DFT results

TaNbTiSi6 in #3 | PBEsol | lowest optical phonon at the zone centre (negative if imaginary): 115.7 cm⁻¹ | electron-phonon coupling constant λ: 0.175 | electrons' mean free path at 300 K: 19.07 nm
Sn5C in #187 | PET-OMAD-S (machine-learned potential) | lowest optical phonon at the zone centre (negative if imaginary): 14.28 cm⁻¹
CH5NO2 in #7 | r2SCAN+D3(BJ) | lowest optical phonon at the zone centre (negative if imaginary): 57.69 cm⁻¹
RhNi3 in #139 | HSE06 (remark: doubtful: the cell isn't fully relaxed) | lowest optical phonon at the zone centre (negative if imaginary): 150.9 cm⁻¹